a freestanding (110)-oriented HfO2 thin film 8 cation layers thick, cut from the ferroelectric orthorhombic Pca2_1 phase (P ∥ c, 1 HCl(ads) per face, 36 Å² cell) was studied in PBEsol on r²SCAN+rVV10 geometries (remark: not checked against measurements), where its γ_surf (mean of both faces, relative to the crystal and free HCl at 0 K) equals 0.6 J/m2, its E − E_ref (ref.: bulk monoclinic P21/c with isolated HCl at 0 K) equals 220.6 meV per cation, its energy of the parent bulk crystal relative to the bulk monoclinic (P21/c) phase equals 60.0 meV per cation and its ΔE per adsorbed HCl with respect to the clean film (negative when adsorption is favored) equals -2.546 eV. Within LDA on r²SCAN+rVV10 geometries, a free-standing (112) slab of tetragonal (P42/nmc) Hf0.5Zr0.5O2 with 8 cation layers (Miller indices referred to a 3.6 × 3.6 × 5.2 Å cell, alternating Hf and Zr planes, under +1.5% biaxial strain, clean surfaces) (remark: not checked against measurements; it may have no barrier to the lower form; only metastable) is found to have a γ_surf (mean of both faces, relative to the equally strained crystal) of 1.9 J/m2, a total energy referenced to the zero-strain bulk monoclinic phase (space group P21/c) of 663.0 meV per cation and an absolute difference in E_vac between the top and bottom surfaces of 0.00 eV. Within PBEsol on r²SCAN+rVV10 geometries, a slab model of the monoclinic ZrO2 (010) surface (P21/c, free-standing, 6 cation layers) (after in-plane lattice relaxation, areas referred to the as-cut slab, bare surfaces) (remark: not checked against measurements) is found to have a γ_surf (mean of both faces) of 1.3 J/m2, an E − E(bulk monoclinic P21/c) of 355.9 meV per cation and an absolute difference in E_vac between the top and bottom surfaces of 0.00 eV.